[r2SCAN] CeCr2Al20 (space group Fd-3m): maximum on-site magnetic moment = 1.78 Bohr magnetons, saturation magnetisation μ_0M_s = 0.10 T, Fermi-level spin polarization magnitude = 10 %, E(lowest non-FM order) − E(FM) = 99 meV per magnetic atom